Computed values

crystal & space group & system & method & remark & result \\
\hline
AlGa3N2As2 & Cm & - & r2SCAN+SOC & doubtful: it includes the strain energy of another functional's geometry & formation energy from the elements -0.31 eV per atom \\
zinc telluride & P6_422 & Hg at the Zn position (Hg_Zn), Hg doping level: 3.7% & hybrid DFT (HSE06) & - & a-axis lattice constant 4.322 Å; unit cell dimension c 9.749 Å; ⟨dNN⟩ (dopant site, 4-fold coordination) 2.833 Å; atomic volume change ΔΩ/Ω0 0.712 % \\
Al2CuPtRu2 & P4/mmm & Pd at the Pt position (Pd_Pt), site fraction 1/4 & DFT (r2SCAN) & - & substitution energy E_sub 0.22 eV \\
Mo4S7Te & Cm & neutral Mo vacancy (site 2 of 4), 24-atom cell, from the pure elements & rVV10 & - & formation enthalpy 4.52 eV \\
Mn5V4Nb & P4/mmm & (110) facet, 4.1 Å thick film & DFT (r2SCAN) & doubtful & density of states within about 0.2 eV of the Fermi energy 0.899 states/eV per atom; degree of spin polarisation around EF -27.51 %; largest single-site spin moment (m_max) 3.221 Bohr magnetons \\
CaBaSi & Pnma & (010) facet, 12.5 Å thick film & BLYP & - & calculated Eg^dir 0.252 eV \\
Ni3PtPd & Pm & - & AM05 & doubtful: it includes the strain energy of another functional's geometry & energy of mixing ΔE_mix (reference states: Pt2Ni3 and Pd2Ni3, both in space group Pm) 3.336 meV atom⁻¹ \\
Pb2Pd & I4/mcm & (100) facet, 17.2 Å thick film & rev-vdW-DF2 & doubtful: it includes the strain energy of another functional's geometry & surface energy per unit area 0.65 J m⁻² \\